DFT results

With GFN1-xTB (tight binding), we obtain for W3MoSe8 (P-6m2) (+0.5% biaxial strain in the (0001) plane) a mean electron mass of 1.04 m_e.

Calculations on wurtzite GaP with PBE yield a lowest optical phonon at the zone centre (negative if imaginary) of 77.06 cm⁻¹.

With LDA, we obtain for CuBiNCl (R3m) (remark: without LO-TO splitting) a top optical phonon of 370 cm-1.

Calculations on Pb$_4$S$_2$SeTe (Pm) with revTPSS yield a theoretical band gap of 0.45 eV.

With PBE, we obtain for Sc$_3$Ge$_2$Cl (P$\bar{3}$m1) a density of states within about 0.2 eV of the Fermi level of 0.300 states/eV per atom.

With PBE, we obtain for W3MoSe7Te (Cm) (+2.25% shear strain between [001] and [010]) (remark: doubtful: the k-points may have missed a band edge, or a crossing of bands) a theoretical band gap of 0.92 eV.

Calculations on TaWMo2Se8 (P-6m2) (-0.8% biaxial strain in the (0001) plane) with PBE+D3(BJ) yield a density of states within about 0.4 eV of the Fermi level of 0.206 states/eV per atom, an energy relative to the unstrained cell of 1.939 meV/atom and a mean in-plane stress, positive in tension of -1.797 GPa.

Calculations on Ba2FeNbO6 (P4/mmm) (P4/mmm order with 67% unlike pairs) with WC (remark: doubtful: it includes the strain energy of another functional's geometry) yield an energy relative to the P4/mmm order with 33% unlike pairs of 0.763 meV/atom.

With MS2, we obtain for MgCdZnTe$_3$ (P3m1) a mean electron mass of 0.12 m_e.

Calculations on Hg$_2$GaAlO$_4$ (P2/m) (external pressure of 7.5 GPa) with PET-OMAD-S (machine-learned potential) yield a volume of 11.9 Å³/atom.

With PBE, we obtain for GdFe$_2$Sb$_2$ (I4/mmm) a density of states within about 0.2 eV of the Fermi level of 0.769 states/eV per atom, a spin polarisation near the Fermi level of -51.55 % and a largest spin moment on one atom of 6.848 μB.

With PBEsol+U, we obtain for NaAuRe$_2$O$_8$ (I$\bar{4}$) a theoretical smallest direct gap of 1.186 eV.